Simulation summary

Compound & Space group & Case & Functional & Remark & Result \\
\hline
Fe4OF7 & Imm2 & Ru_Fe (site 1 of 3), 1/12 substitution & r2SCANh & doubtful & calculated widest gap near the Fermi level 0.833 eV; calculated gap between filled and empty levels 0.000 eV \\
InGaAl4As6 & P3m1 & V_Al^{0} (site 4 of 4), 48-atom supercell & HSE06 & doubtful: the moment doesn't fit the electron count, so bands are partly filled on this k-mesh & calculated widest gap near the Fermi level 0.557 eV; calculated gap between filled and empty levels 0.000 eV; net spin moment of the cell 2 μB; largest spin moment on one atom 0.322 μB \\
Ga2Al3N3P2 & R3m & - & PBEsol & - & density of states within about 0.4 eV of the Fermi level 0.102 states/eV per atom \\
MgZn3Ge2Si2O12 & P1 & - & MACE-MPA-0+D3(BJ) (machine-learned potential) & - & formation energy -2.24 eV per atom \\